Calculated properties

Task: estimate the r2SCAN result for Pd2B [Pnnm] (-2.4% biaxial strain in the (100) plane).
Answer: D(E) averaged from about 0.2 eV below to about 0.2 eV above EF 0.254 states/eV per atom, E(ε) − E(0) 7.835 meV/atom and average in-plane stress (tensile positive) -4.225 GPa

Task: estimate the r2SCAN result for ZnTiHf [No. 129].
Answer: D(E) averaged from about 0.2 eV below to about 0.2 eV above EF 1.219 states/eV per atom

Task: estimate the MS2 result for Cu4AgCa [No. 216].
Answer: D(E) averaged from about 0.2 eV below to about 0.2 eV above EF 0.467 states/eV per atom

Q: What does HSE06 give for V2MoC2 [No. 166] (on the lattice of TiV2C2)?
A: The D(E) averaged from about 0.2 eV below to about 0.2 eV above EF is 0.547 states/eV per atom.

Q: What does vdW-DF-cx give for CoNiCuAl2 [P3m1] (+3% shear strain between [0001] and [1-100])?
A: The D(E) averaged from about 0.2 eV below to about 0.2 eV above EF is 0.572 states/eV per atom, the E(ε) − E(0) is 1.778 meV/atom and the shear stress is 1.455 GPa.

Task: estimate the LDA result for MnNaSe2 [No. 119].
Answer: D(E) averaged from about 0.2 eV below to about 0.2 eV above EF 0.339 states/eV per atom, Fermi-surface average of vF 3.960 10⁵ m/s, spin polarisation in the vicinity of the Fermi level 99.80 % and largest atomic spin magnetic moment 4.011 μB

Task: estimate the PBEsol result for AlGa2Mn3 [No. 65] (+1.5% shear strain between [010] and [001]).
Answer: D(E) averaged from about 0.2 eV below to about 0.2 eV above EF 0.497 states/eV per atom, spin polarisation in the vicinity of the Fermi level -33.42 %, largest atomic spin magnetic moment 2.432 μB, E(ε) − E(0) 1.044 meV/atom and shear stress 1.743 GPa

Task: estimate the HISS result for AlPtMoW [No. 216].
Answer: D(E) averaged from about 0.2 eV below to about 0.2 eV above EF 0.528 states/eV per atom, Fermi-surface average of vF 4.798 10⁵ m/s, G_Hill 86.97 GPa, isotropic Young's modulus in the Voigt–Reuss–Hill (VRH) scheme 234.4 GPa, C11 317.0 GPa and C12 226.7 GPa

Task: estimate the r2SCAN result for Al2Pt5La [No. 139].
Answer: D(E) averaged from about 0.2 eV below to about 0.2 eV above EF 0.270 states/eV per atom

Q: What does SOGGA give for In3CuBa [No. 221]?
A: The D(E) averaged from about 0.2 eV below to about 0.2 eV above EF is 0.664 states/eV per atom, the G_Hill is 10.62 GPa, the isotropic Young's modulus in the Voigt–Reuss–Hill (VRH) scheme is 29.59 GPa, the C11 is 82.79 GPa, the C12 is 27.90 GPa and the C44 is 4.91 GPa.

Task: estimate the SG4 result for La3Zn2Sn [P4/mmm] (on the lattice of La3Zn2Al).
Answer: D(E) averaged from about 0.2 eV below to about 0.2 eV above EF 0.910 states/eV per atom

Task: estimate the HSE06 result for Sn2NbTa2 [No. 127].
Answer: D(E) averaged from about 0.2 eV below to about 0.2 eV above EF 0.503 states/eV per atom

Q: What does MN15-L give for CrTi2 [No. 63]?
A: The D(E) averaged from about 0.2 eV below to about 0.2 eV above EF is 1.271 states/eV per atom.

Task: estimate the LDA result for PtNb [No. 129].
Answer: D(E) averaged from about 0.2 eV below to about 0.2 eV above EF 0.626 states/eV per atom and Fermi-surface average of vF 4.909 10⁵ m/s

Task: estimate the r2SCAN result for Sc4La4SeS [No. 12].
Answer: D(E) averaged from about 0.2 eV below to about 0.2 eV above EF 1.741 states/eV per atom

Task: estimate the LDA result for GaAuSrBa [No. 160] (on the lattice of BaSrIrGa).
Answer: D(E) averaged from about 0.2 eV below to about 0.2 eV above EF 0.891 states/eV per atom and Fermi-surface average of vF 2.863 10⁵ m/s

Q: What does AM05 give for C49 hafnium disilicide [No. 63]?
A: The D(E) averaged from about 0.2 eV below to about 0.2 eV above EF is 0.228 states/eV per atom.

Task: estimate the SG4 result for TaNbWRu3 [Pm].
Answer: D(E) averaged from about 0.2 eV below to about 0.2 eV above EF 0.479 states/eV per atom

Q: What does HSE06 give for Hf2V3Co [R-3m]?
A: The D(E) averaged from about 0.2 eV below to about 0.2 eV above EF is 0.294 states/eV per atom.

Q: What does PBEsol give for WV4 [No. 87]?
A: The D(E) averaged from about 0.2 eV below to about 0.2 eV above EF is 1.360 states/eV per atom, the G_Hill is 55.33 GPa, the isotropic Young's modulus in the Voigt–Reuss–Hill (VRH) scheme is 153.1 GPa, the C11 is 306.8 GPa, the C12 is 192.5 GPa and the C13 is 157.0 GPa.

Q: What does r2SCAN give for Ni3YSi2 [No. 65]?
A: The D(E) averaged from about 0.2 eV below to about 0.2 eV above EF is 0.570 states/eV per atom, the polarization-averaged intraband plasma energy is 4.796 eV and the direction-averaged ρλ is 10.36 10⁻¹⁶ Ω m².

Task: estimate the PBEsol result for Ru6GeSi2 [No. 174].
Answer: D(E) averaged from about 0.2 eV below to about 0.2 eV above EF 0.741 states/eV per atom, G_Hill 102.7 GPa, isotropic Young's modulus in the Voigt–Reuss–Hill (VRH) scheme 272.1 GPa, C11 380.2 GPa, C12 232.2 GPa and C13 179.4 GPa

Q: What does HSE06 give for AuIn [P63/mmc]?
A: The D(E) averaged from about 0.2 eV below to about 0.2 eV above EF is 0.361 states/eV per atom and the Fermi-surface average of vF is 11.16 10⁵ m/s.

Task: estimate the LDA result for CuTl2SbS4 [No. 121].
Answer: D(E) averaged from about 0.2 eV below to about 0.2 eV above EF 0.340 states/eV per atom